O interstitial at the asymmetric Σ75 (3 -4 0)/(2 -11 10) grain boundary in fcc Rh (misorientation 52.2°), position 84 in the MLIP stability order of 164 sites (most stable = 1), coverage of 0.92 solute atoms per nm²
functional: RPBE
remark: not checked against measurements
energy change on moving the solute from its most stable site in bulk Rh to this site (negative if bound): -0.64 eV

breaking of the Si-N bond of the SiN_x model cluster Si(NH2)3-N(SiH3)2 by the H3PO4/H3O⁺ pair in water, 1 M pre-complexed etchant, +3 explicit H2O, associative route
functional: r2SCAN-D4/SMD//B3LYP-D4
remark: this method missed its lab check
ΔG(separated reactants → reactant complex) at 25 °C: -38.8 kJ/mol
free energy of the Si–O bond-forming transition state TS1 relative to the isolated reactants at 25 °C: -20.9 kJ/mol
G_rel of the 1st intermediate (adduct, T = 25 °C, referenced to separated reactants): -100.7 kJ/mol
relative free energy at 25 °C of the adduct formed as the second intermediate, with the sum of the isolated reactants set to zero: -82.7 kJ/mol
free energy of the Si–O bond-forming transition state TS3 relative to the isolated reactants at 25 °C: -73.5 kJ/mol
ΔG(separated reactants → adduct IM3) at 25 °C: -115.4 kJ/mol

bare (0001) surface of β-Si3N4, band of the N-C stretch of CH3 bonded to N (mixed with the C-C stretch of CH3 bonded to C; skeletal bend at Si bonded to four N; the lower in wavenumber of 2 such; one mode per cell) at the reacting site after the step Hf(NEtMe)4 → Hf(NEtMe)3* + NEtMe*, slab model with a cell area of 1.5 nm²
functional: PBEsol
remark: not checked against measurements; the product may have lower forms; rough, from few k-points
sum of the two in-plane components of the infrared intensity per cell: 23 km/mol

L10 CuAu
functional: HSE06
remark: not checked against measurements; the lattice has imaginary phonons at 295 K in one or more functionals
G/A (ballistic) across (001): 0.851 ×10¹⁵ S/m²
G/A (ballistic) across (100): 0.969 ×10¹⁵ S/m²
G/A (ballistic) across (110): 0.916 ×10¹⁵ S/m²
G/A (ballistic) across (101): 0.902 ×10¹⁵ S/m²
G/A (ballistic) across (111): 0.941 ×10¹⁵ S/m²
ballistic conductance per area, mean over all planes: 0.920 ×10¹⁵ S/m²

gas-phase reaction GeCl4(SMe2) → GeCl4 + Me2S
functional: ωB97M(2)//PBE0-D3(BJ)
remark: not checked against measurements; a ligand is only loosely held
bond dissociation enthalpy (BDE) at 298 K: 12.5 kJ/mol

isolated Ne⁰–Cl⁰ atom pair, lowest-energy electronic solution found, vs. two non-interacting atoms
functional: scalar-relativistic PBE0
remark: not checked against measurements
interatomic potential at 0.4 Å: 818.1 eV
interatomic potential at 0.45 Å: 622.9 eV
interatomic potential at 0.5 Å: 479.2 eV
interatomic potential at 0.6 Å: 270.8 eV
interatomic potential at 0.7 Å: 154.6 eV
interatomic potential at 0.8 Å: 91.72 eV

a-In-Zn-O (cation ratio In:Zn = 1:1), Zn atom (bonded to 4 O; 3.52 Å from the defect) at interstitial H (charge +1; as a hydroxyl; nearest metals In at 2.3 Å, Zn at 2.5 Å, In at 2.6 Å, In at 2.6 Å and In at 2.9 Å)
functional: r²SCAN
remark: such values missed their lab check; a learned potential made the glass
QCC C_Q for Zn-67: 17.6 MHz
EFG asymmetry parameter η: 0.73

Te-doped antipolar orthorhombic Pbca HfO2 with 6.25% of the cation sites occupied by Te, no applied stress, one SQS realization with cell contents Hf30Te2O64
functional: PBEsol
remark: not checked against measurements
energy above the polar orthorhombic phase (Pca2_1): -8.0 meV per formula unit

gas-phase DEA reaction WH2Cl2 + e⁻ → WHCl2 + H⁻
functional: CCSD(T)//ωB97X-D3(BJ)
remark: not checked against measurements
0 K thermochemical limit for the reaction: 2.14 eV

the gas-phase dissociative ionization e⁻ + SiBr(NMe2) → SiBr⁺ + NMe2 + 2 e⁻
functional: CCSD(T)//ωB97X-D3(BJ)
remark: not checked against measurements
0 K thermochemical limit for the reaction: 11.31 eV

gas-phase ion-pair dissociation e⁻ + CFClBrI → CFBrI⁺ + Cl⁻ + e⁻
functional: PBE0-D3(BJ)//ωB97X-D3(BJ)
remark: not checked against measurements
0 K thermochemical limit for the reaction: 7.39 eV

Co interstitial in a-HfSiO4, defect charge -1, EF at mid-gap, mean over cells (lowest-energy site in each)
functional: r2SCAN+rVV10 on r2SCAN geometries
remark: not checked against measurements; a learned potential made the glass
solution energy referenced to bulk Co: 3.58 eV
solution energy with a gas-phase Co atom as reference: -1.32 eV

gas-phase electron–TaOBr collision process yielding the TaBr⁺ fragment ion, a neutral O atom and 2 free electrons
functional: CCSD(T)//ωB97X-D3(BJ)
remark: not checked against measurements; a ground state's spin is unsure
0 K thermochemical limit for the reaction: 15.38 eV

plasma-free, thermal ALD of TiSi2 on the Si-terminated (111) face of its C54 polymorph, dosing TiBr4 before SiH4, doses: 10 Pa for 2 s then 100 Pa for 10 s, with 5 s purges
functional: a mean-field microkinetic model on r2SCAN+rVV10//rev-vdW-DF2 (worse than guessing on published processes)
remark: this model missed its lab check; some by-products' volatility is assumed; saturation is unsure, as dense layers rebuild the surface; no growth of TiSi2; that may be false, as this functional puts deposition too far uphill
net GPC (Si, 100 °C): 0.27 atoms/nm²
net GPC (Ti, 100 °C): 0.14 atoms/nm²
net GPC (Si, 200 °C): 0.12 atoms/nm²
net GPC (Ti, 200 °C): 0.060 atoms/nm²

hydroxylated β-Ga2O3(010) surface with 5.8 terminal and 5.8 bridging OH groups per nm², C atom (in C2H6Ga; bonded to 3 H and Ga; one of 2 alike) of the adsorbed product of the step O-H* + GaMe3 → O-GaMe2* + CH4, areal coverage of 0.73 per square nanometer
functional: PBEsol ΔSCF on r2SCAN+rVV10 geometries
remark: its lab check passed, but had no case like this; the product may have lower forms
C 1s core ionization energy (relative to the vacuum level of the surface with no adsorbate, calibrated using one experimental peak): 288.50 eV

adlayer of Cp on Al-terminated θ-CuAl2(001), periodic surface cell of 1.46 square nanometres
functional: RPBE//rev-vdW-DF2
remark: not checked against measurements
adsorbate formation energy averaged over the layer, 0.7 nm⁻², with chemical potentials set by CH4(g) and H2(g): 6.26 eV
adsorbate formation energy averaged over the layer, 1.4 nm⁻², with chemical potentials set by CH4(g) and H2(g): 6.33 eV
adsorbate formation energy averaged over the layer, 2.1 nm⁻², with chemical potentials set by CH4(g) and H2(g): 6.42 eV
adsorbate formation energy averaged over the layer, 2.7 nm⁻², with chemical potentials set by CH4(g) and H2(g): 6.49 eV
adsorbate formation energy averaged over the layer, 3.4 nm⁻², with chemical potentials set by CH4(g) and H2(g): 6.77 eV
adsorbate formation energy averaged over the layer, 4.1 nm⁻², with chemical potentials set by CH4(g) and H2(g): 7.04 eV